DFT results

Formula; Symmetry; System; Functional; Remark; γ_surf [J/m^2]
TiWN; I41md; (110) surface, 6.0 Å film; LDA; doubtful: it includes the strain energy of another functional's geometry; 3.28
Hf4MoGe3; I4/mcm; (101) surface, 11.7 Å film; OFR2; doubtful: it includes the strain energy of another functional's geometry; 1.94